Task: estimate the B3LYP result for Zn7S4Se3 in R3m, No. 160.
Answer: calculated smallest direct gap 2.854 eV